{"formula": "a-SiO₂ with an areal fluorine density of 4.1×10¹⁴ cm⁻²", "case": "ligand transfer F* + BBr3 → Br* + BFBr2, which hands Br to a top Si atom (originally bonded to 3 O and 1 F), surface area of 1.45 nm² per cell", "xc": "r2SCAN+rVV10", "remark": "one patch of a glass that a learned potential made; the surface is metastable, as it has a lower form", "Br-Si distance at the transition state (a bond that the reaction forms) [Å]": 2.63, "B-F distance at the transition state (a bond that the reaction forms) [Å]": 1.57, "B-Br distance at the transition state (a bond that the reaction breaks) [Å]": 2.07, "F-Si distance at the transition state (a bond that the reaction breaks) [Å]": 1.81, "lower bound on the transition state's imaginary frequency [cm-1]": 102}